Simulation summary

formula & symmetry & case & functional & remark & result \\
\hline
AgNa2YCl6 & R3 & on the lattice of KNa2YCl6 & GGA-PBEsol & without LO-TO splitting & top zone-centre optical mode 261 cm^-1 \\
rhombohedral MgAl$_{4}$As$_{4}$Se & R3m & - & evGW0@r2SCAN & - & calculated electronic band gap 2.25 eV \\